Computed values

CaRh2GaSi [I4mm], Zn substituting for Si, 1 in 5
functional: BEEF-vdW
density of states within about 0.4 eV of the Fermi level: 0.406 states/eV per atom

FeTaTe<sub>3</sub> (iron tantalum telluride) [P2<sub>1</sub>/m, #11]
functional: HSE06+D3(BJ)
density of states within about 0.2 eV of the Fermi level: 0.301 states/eV per atom
spin polarisation near the Fermi level: -36.15 %
largest spin moment on one atom: 2.925 μB

CoNi2Cu2Al5 [P4mm], Mn substituting for Cu (next to 8 Al, 5 Cu and 1 Ni), 1 in 8
functional: r2SCAN meta-GGA
lattice constant a: 2.880 Å
lattice constant c: 14.66 Å
mean distance from the doped site to its 14 nearest neighbours: 2.714 Å
change in volume per atom: 0.125 %

Pt<sub>2</sub>Ni<sub>3</sub> intermetallic [I4/mmm, #139], Cu-on-Pt substitution, 1 in 10
functional: r2SCAN meta-GGA
lattice constant a: 2.661 Å
lattice constant c: 17.63 Å
mean distance from the doped site to its 12 nearest neighbours: 2.678 Å
change in volume per atom: -1.034 %

BeZnS2 [Cm], (010) surface, 5.4 Å film
functional: HISS
ionization energy: 7.34 eV

InSiTe<sub>3</sub> [P-31m, #162], Mo-on-Te substitution, 1 in 18
functional: r²SCAN+rVV10
lattice constant c: 7.220 Å
mean distance from the doped site to its nearest neighbour: 2.639 Å
change in volume per atom: -1.142 %

Ti2TaSn [P42/mmc], neutral Ta-on-Sn antisite, 32-atom cell, from the pure elements
functional: r²SCAN+SOC
formation energy: 0.29 eV

Mg<sub>2</sub>GaGe (magnesium gallium germanide) [P2<sub>1</sub>/m, #11]
functional: DFT-LDA
density of states within about 0.2 eV of the Fermi level: 0.229 states/eV per atom

Y<sub>2</sub>GaSi<sub>2</sub> (yttrium gallium silicide) [P4/mbm, #127], neutral Ga vacancy, 30-atom cell, from the pure elements
functional: HSE06 hybrid DFT
remark: doubtful: it includes the strain energy of another functional's geometry
formation energy: 1.09 eV

TaIrSi [Pnma], (110) surface, 9.7 Å film
functional: DFT-LDA
remark: doubtful: it includes the strain energy of another functional's geometry
surface energy: 3.12 J/m²

Mn5Si3-type Ti<sub>5</sub>Si<sub>3</sub>, C-on-Si substitution, 1 in 12
functional: HSE06 hybrid DFT
density of states within about 0.4 eV of the Fermi level: 0.426 states/eV per atom

LaFI<sub>2</sub> [P6<sub>3</sub>/mmc, #194]
functional: SevenNet-0+D3(BJ) (machine-learned potential)
remark: without LO-TO splitting
highest zone-center phonon: 205 cm⁻¹